First-principles data

| Compound | Method | Remark | Refractive index at 1550 nm |
|---|---|---|---|
| Se₇₀As₂₃In₇ glass | r²SCAN with HSE06's shift | a learned potential made the glass | 2.815 |
| Se₆₈Ge₃₂ glass | r²SCAN with HSE06's shift | a learned potential made the glass | 2.526 |
| Se₄₀Te₃₁In₂₀Ge₉ glass | r²SCAN with HSE06's shift | a learned potential made the glass | 3.387 |
| Se₄₇As₃₀Te₁₇Ge₆ glass | r²SCAN with HSE06's shift | a learned potential made the glass | 3.060 |
| Se₈₁Si₁₄Ge₅ glass | r²SCAN with HSE06's shift | a learned potential made the glass | 2.350 |
| Te₅₀Ge₃₉Se₁₁ glass | r²SCAN with HSE06's shift | a learned potential made the glass | 4.200 |
| S₃₁Ge₂₈As₂₇Te₁₄ glass | r²SCAN with HSE06's shift | a learned potential made the glass | 3.172 |
| Te₄₀As₂₇Ge₁₉Se₁₄ glass | r²SCAN with HSE06's shift | a learned potential made the glass | 3.897 |